{"formula": "zirconium titanium niobium antimonide (ZrTiNbSb)", "sg": "I4/mmm, tetragonal", "xc": "SOGGA", "N(E) within ~0.2 eV of E_F [states/eV per atom]": 0.680}
{"formula": "intermetallic Ag5Al4", "sg": "P-1, triclinic", "case": "uniaxially strained by +1.5% along [001], zero transverse strain", "xc": "AM05", "N(E) within ~0.2 eV of E_F [states/eV per atom]": 0.225}
{"formula": "intermetallic CoRh4", "sg": "I4/m, tetragonal", "xc": "BLYP", "N(E) within ~0.2 eV of E_F [states/eV per atom]": 1.588, "spin polarization near the Fermi level [%]": -4.58, "largest on-site spin moment [μ_B]": 1.855}
{"formula": "PtNi6Ge", "sg": "P-6m2", "case": "no spin", "xc": "rMS-RPBEl", "N(E) within ~0.2 eV of E_F [states/eV per atom]": 1.716}
{"formula": "V2Cu3Ni3", "sg": "Pmmm", "case": "+1.2% uniaxial strain along [010]", "xc": "TASK", "N(E) within ~0.2 eV of E_F [states/eV per atom]": 1.014, "spin polarization near the Fermi level [%]": 90.60, "largest on-site spin moment [μ_B]": 2.157}
{"formula": "mitrofanovite Pt3Te4", "sg": "R-3m, rhombohedral", "case": "pressurized to 2 GPa", "xc": "TPSS", "N(E) within ~0.2 eV of E_F [states/eV per atom]": 0.320}
{"formula": "Pt3Se4Te2", "sg": "Cm", "case": "at 4.5 GPa", "xc": "rev-vdW-DF2", "N(E) within ~0.2 eV of E_F [states/eV per atom]": 0.343}
{"formula": "intermetallic CuSn2", "sg": "Fm-3m, cubic", "case": "at the lattice parameters of IrSn2", "xc": "vdW-DF-C09", "remark": "doubtful", "N(E) within ~0.2 eV of E_F [states/eV per atom]": 0.465, "⟨v_F⟩ [10⁵ m/s]": 11.25}
{"formula": "Nb2GaC MAX phase", "sg": "P6_3/mmc, hexagonal", "xc": "revTPSS", "N(E) within ~0.2 eV of E_F [states/eV per atom]": 0.426}
{"formula": "intermetallic V3Co7", "sg": "C2/m, monoclinic", "case": "+1% biaxial strain parallel to (100), zero out-of-plane strain", "xc": "SCAN+rVV10", "N(E) within ~0.2 eV of E_F [states/eV per atom]": 0.845}
{"formula": "intermetallic Zr2VNi3", "sg": "R-3m, rhombohedral", "xc": "DFT-LDA", "N(E) within ~0.2 eV of E_F [states/eV per atom]": 1.275}
{"formula": "Ti3SbO2", "sg": "P-3m1, trigonal", "xc": "SOGGA11", "N(E) within ~0.2 eV of E_F [states/eV per atom]": 0.922}